Simulation summary

RPBE predicts that interstitial B at the Si-terminated CoSi2(111) ∥ N-terminated WC-prototype TaN(0001) coincidence interface (Γ = 1/0.86 atoms/nm², 7:12 interface supercell, twisted by 10.9°, TaN lattice strained -2.2% and -2.2%) (remark: not checked against measurements; an idealized interface, with no sites tried inside the TaN; it's nearly two separate defects in one place; a lower structure may exist; the clean interface may be only metastable) has a segregation energy from its most stable form, which pushes one Co off its site into an interstice, in bulk CoSi2 (negative if bound) (most stable site) of -1.57 eV.